Computed values

Formula	Space group	System	Functional	Remark	e²qQ/h of ⁴⁷Ti [MHz]
anatase TiO2	I41/amd	N on O's site next to N on O's site, charge +1, spin 1/2, about Cs symmetry, nucleus: Ti with 4 O at 1.88 to 1.93 Å and 2 N at 1.93 to 2.09 Å, 2.09 Å from the atom with the most spin	DD-PBE0 on HSE06 geometries	not checked against measurements; this charge is never the stable one	37.6